Calculations on tetragonal Sc3Ru4Si (space group P4/mmm, no. 123) with SOGGA yield a N(E) within ~0.4 eV of EF of 0.777 states/eV per atom.

With r²SCAN+rVV10, we obtain for Ga substituting for Pt (site 3 of 3) in Pt5Au (space group P4/mmm) (1 in 20) a N(E) within ~0.4 eV of EF of 1.095 states/eV per atom.

With GGA-PBEsol, we obtain for tetragonal V3PdCu (space group I4mm, no. 107) a N(E) within ~0.4 eV of EF of 0.909 states/eV per atom.

Calculations on a neutral manganese vacancy (next to 2 Co, 4 Ni and 6 Pd) in orthorhombic Mn2CoPd2Ni3 (space group Pmm2, no. 25) (calculated in a cell of 32 atoms) with r²SCAN yield a N(E) within ~0.4 eV of EF of 0.685 states/eV per atom, a spin polarisation of the electronic states near the Fermi level of -51.15 %, a total spin magnetic moment of the cell of 45.09 Bohr magnetons and a maximum spin magnetic moment on a single atom of 3.985 Bohr magnetons.

Calculations on tetragonal Au12Ag3Cu (space group P4/mmm, no. 123) with GGA-PBEsol yield a N(E) within ~0.4 eV of EF of 0.288 states/eV per atom.

Calculations on TaTi19Rh12 (space group I4/mmm) with HSE06 yield a N(E) within ~0.4 eV of EF of 0.547 states/eV per atom.

Calculations on orthorhombic MnCu3O4 (space group Fmmm, no. 69) with GGA-PBEsol yield a N(E) within ~0.4 eV of EF of 0.525 states/eV per atom, a spin polarisation of the electronic states near the Fermi level of 4.25 % and a maximum spin magnetic moment on a single atom of 3.011 Bohr magnetons.

Calculations on niobium incorporated on the vanadium sublattice in tetragonal Ta5VSn2 (space group P-4m2, no. 115) (1-in-4 replacement) with GGA-PBEsol yield a N(E) within ~0.4 eV of EF of 1.056 states/eV per atom.